Crystal	Theory	Remark	Result
orthorhombic RuP₂(010)/orthorhombic Ta₃N₅(001) interface	r2SCAN+rVV10	-	work of separation 1.80 J/m^2; shortest film–substrate distance 1.67 Å; interfacial dipole shift 1.80 eV
two-layer HfSeS slab	r2SCAN+rVV10	this method failed a lab check: work of separation	work of separation 0.276 J/m^2
cubic ScSb(100)/hexagonal LaSeF(101̄4) interface, coincidence cell 2	r2SCAN+rVV10	this method failed a lab check: work of separation	work of separation 0.777 J/m^2
cubic Mo(110)/orthorhombic Fe₃Al₂Si₄(001) interface	r2SCAN+rVV10	-	work of separation 4.52 J/m^2; shortest film–substrate distance 2.40 Å; contact potential difference (CPD) 0.179 eV